Calculated properties

## SnSiO3, atomically thin sheet
HSE06@PBE results
EA: 1.63 eV

## BiSbSe3, atomically thin sheet
DFT (r2SCAN) results
EA: 4.84 eV

## BiAsS3, atomically thin sheet
HSE06@PBE results
EA: 4.19 eV

## WMoSe3Te, atomically thin sheet, uniaxial Δa/a0 = -1.5%, with a the shortest lattice vector
HSE06@PBE results
remark: doubtful
EA: 3.50 eV